- Y2IrSi2, (100) surface slab, about 13 Å thick (on the ordered crystal's own axes), with Lu for the outermost Y: DFT-r2SCAN electron work function 3.64 eV
- rhombohedral Fe3Ga2 (No. 166), (11-20) face, 6.1 Å film: DFT-r2SCAN electron work function 4.66 eV
- TaNi3 (R-3m), (0001) surface, 6.4 Å film: SCAN+rVV10 electron work function 5.07 eV
- monoclinic VAu (No. 11), (010) face, 6.9 Å film: DFT-HSE06 electron work function 4.08 eV
- tetragonal MnPd4 (No. 87), (110) face, 12.9 Å film: DFT-r2SCAN (remark: not the ground state) electron work function 4.71 eV
- Sc3CF3 (R-3), sheet, 2 layers: TM electron work function 3.36 eV
- ZrB2, (10-11) film, about 13 Å thick, with Ti for the outermost Zr: DFT-r2SCAN electron work function 4.70 eV
- Sc4ZrRh5 (P4/mmm), (110) surface, 6.8 Å film: DFT-PBEsol electron work function 4.14 eV
- triclinic Pd7Cu4In (No. 2), (001) face, 19.8 Å film: DFT-PBEsol electron work function 5.05 eV
- tetragonal Ir3Si (No. 140), (101) face, 6.6 Å film: mBEEF electron work function 5.29 eV
- La4Sc, (110) surface slab, about 8 Å thick ({100} on the underlying cubic axes), with Gd for the outermost La: DFT-HSE06 electron work function 3.22 eV
- Ca6Pt5Ag, (010) surface slab, about 7 Å thick ({110} on the underlying cubic axes): MVS (remark: doubtful) electron work function 3.00 eV
- tetragonal Y3PdZn2 (No. 123), (110) face, 9.9 Å film: r2SCAN+SOC electron work function 3.34 eV
- tetragonal BaCaLa (No. 129), (100) face, 9.8 Å film: DFT (LDA) electron work function 2.73 eV
- Nb6MoCr (I4/mmm), (100) surface, 11.3 Å film: DFT-HSE06 (remark: doubtful: the cells may be in different spin or electronic states, so their differences needn't come from the stated change) electron work function 4.55 eV
- trigonal VWTaC3 (No. 156), (11-20) face, 4.6 Å film: DFT-PBEsol electron work function 4.53 eV
- hexagonal Zr2Ga (No. 194), (10-10) face, 12.5 Å film: DFT-HSE06 electron work function 3.72 eV
- 1T-niobium ditelluride, ultrathin sheet, 1 layer: DFT-r2SCAN electron work function 4.71 eV
- tetragonal SrMg2PtIn (No. 107), (100) face, 8.7 Å film: DFT (LDA) electron work function 2.94 eV
- orthorhombic niobium metal (No. 66), (001) face, 4.8 Å film: DFT-HSE06 electron work function 4.48 eV; vs lab value: Nb (bcc, Im-3m): work function 4.02 eV (single crystal, (001) face)
- Au3In2Sn, (010) surface slab, about 8 Å thick (on the ordered crystal's own axes), with Ag for the outermost In: DFT-PBEsol electron work function 4.50 eV
- monoclinic Mn2VS4 (No. 12), (001) face, 15.6 Å film: DFT-r2SCAN (remark: doubtful) electron work function 5.28 eV
- Ti2ZnGe3, (110) surface slab, about 8 Å thick (on the ordered crystal's own axes), with Hf for the outermost Ti: DFT-r2SCAN electron work function 4.11 eV
- tetragonal TaPd (No. 129), (100) face, 9.8 Å film: WC electron work function 3.79 eV